Formula  System  Theory  Remark  Adsorption energy, negative when adsorption is favourable [eV]
Nb(NMe2)5 adsorbed on α-cristobalite SiO2(101) with 4.9 single silanols per nm²  associative (non-dissociative) adsorption at 0.61 nm⁻²  RPBE-D3//r²SCAN+rVV10  the same calculation in r2SCAN+rVV10 missed its lab check  -0.85